trigonal Sn2S2SeTe in P3m1 / vdW-DF3-opt1 / formation energy: -0.33 eV per atom
trigonal Ba3CaFe2O9 in P-3m1 / HSE06 (remark: not the ground state) / formation energy: -2.06 eV per atom
PbSi2Ge2 in Cm / r2SCAN / formation energy: 0.18 eV per atom
orthorhombic Ta2MoCN2 in Ama2 / r2SCAN / formation energy: -0.80 eV per atom